Calculated properties

We ran r²SCAN on a neutral gallium vacancy in MnGa₂S₄ (I4̄) and found that its change in net magnetic moment per vacancy is 1 μB. We ran r²SCAN on a neutral oxygen vacancy in Ga₄Al₂O₉ (C2/m) and found that its change in net magnetic moment per vacancy is 0.00 μB. We ran r²SCAN on a neutral oxygen vacancy in Ti₃GeO₈ (P2/m) and found that its change in net magnetic moment per vacancy is 0.00 μB. We ran r²SCAN on a neutral oxygen vacancy in Sr₂IrNbO₆ (C2/m) and found that its change in net magnetic moment per vacancy is 0.00 μB. When a neutral oxygen vacancy in Sr₂MgTeO₆ (C2/m) is calculated with r2SCANh, the change in net magnetic moment per vacancy is 0.00 μB. When a neutral Se vacancy in Zn2GeSe4 (I-4) is calculated with HSE, the change in net magnetic moment per vacancy is 0.00 μB. When a neutral selenium vacancy in Sr₂GeSe₄ (Ama2) is calculated with r2SCAN+rVV10, the change in net magnetic moment per vacancy is 0.00 μB. We ran r2SCAN+rVV10 on a neutral Al vacancy in CuPt-ordered GaAlAs2 (R3m) and found that its change in net magnetic moment per vacancy is 1.37 μB.